Computed values

Q: What does r2SCAN+rVV10 give for Ba14Sn3As12 (R3)?
A: The in-plane electron effective mass m*ab is 4.9 m0 and the effective electron mass in the c direction is 4.6 m0.

Q: What does r²SCAN give for trigonal TaNb₃In₂C₂ (P3m1)?
A: The Re(ε) at 633 nm is 9.6 and the ε″(633 nm) is 16.

Q: What does r2SCAN+U give for triclinic NaW₇O₁₇(PO₄)₂ (P1)?
A: The density of states at the Fermi level is 0.076 per eV per atom.

Q: What does r²SCAN give for Y2RuIr3Ge4 (P-4m2)?
A: The volume-normalised absorption cross-section of a small spherical particle in water over 400–700 nm is 18 μm²/μm³ and the volume-normalised absorption cross-section of a small spherical particle in water over 700–1350 nm is 6.5 μm²/μm³.

Q: What does r2SCAN+rVV10 give for CsRb2TlCl4 (P2/m)?
A: The energy spacing of the two uppermost valence bands is 0.59 eV.

Task: estimate the r²SCAN result for rhombohedral BaCa₂Zn₂Sn₂ (R3̄m).
Answer: mean Bader effective charge QB of Ba 1.28 e, mean Bader effective charge QB of Ca 1.26 e, mean Bader effective charge QB of Zn -0.52 e and mean Bader effective charge QB of Sn -1.37 e

Task: estimate the r2SCAN+rVV10 result for cubic Fr₂DyAgCl₆ (Fm3̄m).
Answer: mean atomic volume 30 Å³/atom

Q: What does r²SCAN give for tetragonal ScMgPd (I4mm)?
A: The absolute value of eQV_zz/h at the magnesium nucleus is 0.683 MHz, the frequency of the uppermost Mg NQR line is 0.205 MHz, the principal component of the electric field gradient at the palladium site is -3.16 ×10²¹ V/m², the palladium electric field gradient (EFG) asymmetry parameter is 0.00, the absolute value of eQV_zz/h at the palladium nucleus is 50.5 MHz and the frequency of the uppermost Pd NQR line is 15.1 MHz.